Computed values

Crystal, Symmetry, System, Theory, Remark, Result
ordered Sc0.625Ga0.375N, No. 99, -, DFT (PBEsol), -, volume 10.6 Å³/atom
Mo-Al-Rh compound Mo2AlRh, No. 65, -, MS-PBEl, doubtful, density of states within about 0.2 eV of the Fermi level 0.648 states/eV per atom; mean Fermi velocity 4.683 10⁵ m/s
CaYSbS, R3m, -, DFT-LDA, -, formation energy -1.75 eV/atom
CdNiC2O6, No. 148, -, vdW-DF-cx, doubtful: it includes the strain energy of another functional's geometry, formation energy -1.31 eV/atom
Cr2InB2 (chromium indium boride), No. 65, uniaxial strain ε = +4.5% along [010], r2SCAN meta-GGA, -, lowest optical phonon at the zone centre (negative if imaginary) 96.88 cm⁻¹
ZrVC (zirconium vanadium carbide), No. 12, lattice parameters set to ZrTiC values, r2SCAN meta-GGA, -, electron-phonon coupling constant λ 0.580; electrons' mean free path at 300 K 2.304 nm
Mg6CdO7 (magnesium cadmium oxide), No. 71, -, vdW-DF-C09, doubtful: it includes the strain energy of another functional's geometry, formation energy -2.80 eV/atom
Mg3Zn4S7 (magnesium zinc sulfide), No. 160, -, PET-OMat-S (machine-learned potential), -, volume 21.4 Å³/atom
Ti4C2SbP, No. 187, -, PET-OMAD-S (machine-learned potential), -, shear modulus (Hill average) 98.38 GPa; Young's modulus (Hill average) 246.1 GPa; elastic constant C11 265.6 GPa; elastic constant C12 109.8 GPa; elastic constant C13 105.3 GPa; elastic constant C33 312.8 GPa
Cs2Pb2O3 (cesium lead oxide), No. 166, -, GAM, -, computed band gap 1.23 eV
Sc2Ge (scandium germanide), No. 164, -, HSE06+D3(BJ), -, density of states within about 0.2 eV of the Fermi level 0.630 states/eV per atom; mean Fermi velocity 2.394 10⁵ m/s; elastic constant C11 87.10 GPa; elastic constant C12 36.44 GPa; elastic constant C13 30.67 GPa; elastic constant C33 86.44 GPa
Ta-W-Al compound Ta4W3Al, No. 47, -, MACE-MPA-0 (machine-learned potential), -, lowest optical phonon at the zone centre (negative if imaginary) 70.85 cm⁻¹
Cu2ZnCdV2O8, C2/m, +1.5% biaxial strain in the (001) plane, HSE06 hybrid DFT, -, computed smallest direct gap 2.536 eV
Pt2AgSn, Fm-3m, -, r2SCAN meta-GGA, -, "density of states within about 0.2 eV of the Fermi level 0.378 states/eV per atom; mean Fermi velocity 9.902 10⁵ m/s; Drude plasma energy (mean over directions) 7.878 eV; resistivity times mean free path, ρλ (mean over directions) 8.256 10⁻¹⁶ Ω m²"
Na2InNbO4 (sodium indium niobium oxide), No. 121, -, r2SCAN meta-GGA, -, hole mass (harmonic mean over directions) 1.850 m_e
Mn-Ni-Ga compound MnNi3Ga2, No. 164, -, HSE06 hybrid DFT, doubtful, formation energy -0.43 eV/atom
InBSb2, No. 115, uniaxial strain ε = +1% along [100], r2SCAN+D4, -, computed band gap 0.00 eV
SrMgZn2Ga2, P-3m1, -, PET-OMAD-S (machine-learned potential), without LO-TO splitting, highest zone-center phonon frequency 203 cm-1
AgCd2AlS4 (silver cadmium aluminum sulfide), No. 121, -, AK13, -, hole mass (harmonic mean over directions) 2.018 m_e
lead sesquioxide, No. 14, under an applied pressure of 8 GPa, r2SCAN50, -, computed band gap 4.41 eV
Y-Mo-Al compound Y4MoAl3, No. 139, -, r2SCAN meta-GGA, -, formation energy -0.26 eV/atom
Sr2MgZn, P4/mmm, +1.12% shear strain between [100] and [001], r2SCAN meta-GGA, -, mean distance to the nearest neighbour 3.423 Å; shortest distance from Sr to its first shell of neighbours 3.353 Å; longest distance from Sr to its first shell of neighbours 3.937 Å
Ce3GaO (cerium gallium oxide), No. 221, -, HSE06 hybrid DFT, -, density of states within about 0.4 eV of the Fermi level 0.526 states/eV per atom; spin polarisation near the Fermi level 10.92 %; largest spin moment on one atom 0.954 μB
Mg3HfTi2Ir3Ga3, No. 44, -, M05, -, computed band gap 2.62 eV